Calculated properties

Q: What does ωB97M-V without VV10//ωB97X-D3(BJ) give for gaseous LaCl2 (name: lanthanum dichloride)?
A: The μ_tot is 4.91 D.

Task: estimate the rev-vdW-DF2 result for gaseous Zr(C13H15)(C7H7) (C13H15 has SMILES CC(C)(C)[c-]1ccc2ccccc21, C7H7 has SMILES C1=CC=C[CH-]C=C1) (from the crystal with space group P21/c, 4 formula units per primitive cell).
Answer: total dipole moment μ_tot 2.32 D and average zirconium–carbon bond length 2.420 angstrom

Task: estimate the scalar-relativistic r2SCAN result for an isolated pair of neutral H and Pt atoms (lowest electronic state found, positive if the Pt end is positive).
Answer: dipole moment at R = 0.07 Å 0.03 D, dipole moment at R = 0.1 Å 0.03 D, dipole moment at R = 0.125 Å 0.03 D, dipole moment at R = 0.15 Å 0.04 D, dipole moment at R = 0.2 Å 0.07 D and dipole moment at R = 0.25 Å 0.11 D

Task: estimate the scalar-relativistic r2SCAN result for an isolated system of one neutral yttrium atom and one neutral iodine atom (lowest electronic state found, positive if the I end is positive).
Answer: dipole moment at R = 2.4 Å -1.51 D

Q: What does rev-vdW-DF2 give for gaseous TaI5, the monomer of Ta2I10 (from the crystal with space group P-1, 1 formula unit per primitive cell, hypothetical packing copied from the Nb analogue)?
A: The total dipole moment μ_tot is 0.02 D and the harmonic frequency of the softest vibrational mode is 23 cm-1.

Task: estimate the PBE0-D3(BJ) result for gaseous Mo(CO)6.
Answer: molecular dipole 0.00 D, HOMO energy, E_HOMO -7.24 eV, theoretical E_gap (HOMO-LUMO) 5.42 eV, zero-point vibrational energy 130.7 kJ mol⁻¹, standard molar entropy S°_m(298 K) 472 J/(mol K) and harmonic vibrational frequency of the most intense IR band 2096 cm-1

Q: What does ωB97M-V without VV10//ωB97X-D3(BJ) give for gaseous GeMeBr3 (name: tribromo(methyl)germane)?
A: The μ_tot is 2.33 D.

Q: What does scalar-relativistic r2SCAN give for an isolated system of one neutral beryllium atom and one neutral yttrium atom (lowest electronic state found, positive if the Y end is positive)?
A: The dipole moment at R = 2.4 Å is 2.45 D.

Task: estimate the PBE0-D3(BJ) result for gaseous [TiMe4]2.
Answer: molecular dipole 1.96 D, HOMO energy, E_HOMO -7.20 eV, theoretical E_gap (HOMO-LUMO) 5.43 eV, zero-point vibrational energy 735.4 kJ mol⁻¹, standard molar entropy S°_m(298 K) 613 J/(mol K) and harmonic vibrational frequency of the most intense IR band 553 cm-1

Task: estimate the rev-vdW-DF2 result for gaseous Rh2(C3H3N2)2(CO)4 (C3H3N2 has SMILES c1cn[n-]c1) (from the crystal with space group Pnma, 4 formula units per primitive cell).
Answer: total dipole moment μ_tot 2.68 D, average rhodium–carbon bond length 1.854 angstrom and average rhodium–nitrogen bond length 2.068 angstrom

Task: estimate the PBE0-D3(BJ) result for gaseous NbCl5(CO).
Answer: molecular dipole 1.16 D, HOMO energy, E_HOMO -8.76 eV, theoretical E_gap (HOMO-LUMO) 4.58 eV, zero-point vibrational energy 37.5 kJ mol⁻¹, standard molar entropy S°_m(298 K) 448 J/(mol K) and harmonic vibrational frequency of the most intense IR band 396 cm-1

Q: What does PBE0-D3(BJ) give for gaseous LiCl?
A: The molecular dipole is 7.01 D, the HOMO energy, E_HOMO is -7.15 eV, the theoretical E_gap (HOMO-LUMO) is 5.83 eV, the zero-point vibrational energy is 3.8 kJ mol⁻¹, the standard molar entropy S°_m(298 K) is 213 J/(mol K) and the harmonic vibrational frequency of the most intense IR band is 643 cm-1.

Q: What does PBE0-D3(BJ) give for gaseous HfCp2(OiPr)2?
A: The molecular dipole is 0.62 D, the HOMO energy, E_HOMO is -6.33 eV, the theoretical E_gap (HOMO-LUMO) is 6.07 eV, the zero-point vibrational energy is 957.1 kJ mol⁻¹, the standard molar entropy S°_m(298 K) is 631 J/(mol K) and the harmonic vibrational frequency of the most intense IR band is 816 cm-1.

Task: estimate the ωB97M-V without VV10//ωB97X-D3(BJ) result for gaseous AlCl3(NMe3) (name: trichloro(trimethylamine)aluminium).
Answer: μ_tot 6.66 D

Task: estimate the PBE0-D3(BJ) result for gaseous Fe(CO)3.
Answer: molecular dipole 1.21 D, HOMO energy, E_HOMO -6.38 eV, theoretical E_gap (HOMO-LUMO) 3.58 eV, zero-point vibrational energy 61.9 kJ mol⁻¹, standard molar entropy S°_m(298 K) 372 J/(mol K) and harmonic vibrational frequency of the most intense IR band 2078 cm-1

Task: estimate the PBE0-D3(BJ) result for gaseous BCl3(NH2Me).
Answer: molecular dipole 6.28 D, HOMO energy, E_HOMO -8.01 eV, theoretical E_gap (HOMO-LUMO) 7.18 eV, zero-point vibrational energy 203.3 kJ mol⁻¹, standard molar entropy S°_m(298 K) 366 J/(mol K) and harmonic vibrational frequency of the most intense IR band 869 cm-1

Q: What does ωB97X-D3(BJ) give for gaseous C6H5NHSiH2CH2SiH2CH3?
A: The μ_tot is 0.35 D.

Q: What does ωB97M-V without VV10//ωB97X-D3(BJ) give for gaseous Ge(allyl)Me3 (name: (allyl)trimethylgermane)?
A: The μ_tot is 0.66 D.

Task: estimate the ωB97M-V without VV10//ωB97X-D3(BJ) result for gaseous Hacac (name: acetylacetone (enol)).
Answer: μ_tot 3.15 D and isotropic static electronic polarizability 11.0 Å³

Task: estimate the PBE0-D3(BJ) result for gaseous InCl2(NHMe).
Answer: molecular dipole 3.01 D, HOMO energy, E_HOMO -7.20 eV, theoretical E_gap (HOMO-LUMO) 5.13 eV, zero-point vibrational energy 146.3 kJ mol⁻¹, standard molar entropy S°_m(298 K) 388 J/(mol K) and harmonic vibrational frequency of the most intense IR band 1129 cm-1

Q: What does scalar-relativistic r2SCAN give for an isolated system of one neutral sodium atom and one neutral gallium atom (lowest electronic state found, positive if the Ga end is positive)?
A: The dipole moment at R = 1 Å is -4.01 D, the dipole moment at R = 1.1 Å is -4.14 D, the dipole moment at R = 1.2 Å is -4.26 D, the dipole moment at R = 1.3 Å is -4.35 D, the dipole moment at R = 1.4 Å is -4.42 D and the dipole moment at R = 1.5 Å is -4.48 D.

Q: What does PBE0-D3(BJ) give for gaseous Ti(MeCp)(NEtMe)3?
A: The molecular dipole is 0.31 D, the HOMO energy, E_HOMO is -5.57 eV, the theoretical E_gap (HOMO-LUMO) is 4.90 eV, the zero-point vibrational energy is 1166.1 kJ mol⁻¹, the standard molar entropy S°_m(298 K) is 683 J/(mol K) and the harmonic vibrational frequency of the most intense IR band is 2978 cm-1.

Q: What does ωB97M-V without VV10//ωB97X-D3(BJ) give for gaseous AlF3(py) (name: trifluoro(pyridine)aluminium)?
A: The μ_tot is 8.67 D.

Task: estimate the ωB97X-D3(BJ) result for gaseous CH3F.
Answer: μ_tot 1.96 D